Within HSE06, zircon lutetium orthovanadate (-0.5% strain applied along the [110] axis) is found to have a computed lowest direct bandgap of 4.444 eV. As measured, unstrained LuVO4 (I41/amd) has a band gap of 3.8 eV (single crystal).